| Crystal | Space group | System | Theory | Remark | Density of states within about 0.4 eV of the Fermi level [states/eV per atom] |
|---|---|---|---|---|---|
| Ru₆GeSi₅ | Pmmm, no. 47 | neutral Ru vacancy (14-fold site), 24-atom cell | r2SCAN | - | 0.261 |
| Ta₃VCr₂Co₂ | I4mm, no. 107 | - | HSEsol | - | 0.616 |
| Sc₄C₂F₃ | - | B replacing C in a sheet, 1 in 8 | PBEsol | - | 0.264 |
| Y₂RuNi₃Ga₄ | P-4m2, no. 115 | - | optB88-vdW | - | 0.591 |
| HfZr6In | P-6m2 | Ta substituting for Zr (site 1 of 2), 5.56% Ta | r2SCAN | - | 0.903 |
| W₂Mo₅CrN₈ | P3m1, no. 156 | C replacing N (site 5 of 8), 4.17% C | HSE06 | - | 0.335 |
| Pd₄Au₂Ag | P1, no. 1 | - | r2SCAN | - | 0.983 |
| TaPtCu₄ | F-43m, no. 216 | Ni replacing Cu, 25% Ni | HSE06 | doubtful: the average over energy may be far from the value at the Fermi level itself, and can even change the other way | 0.271 |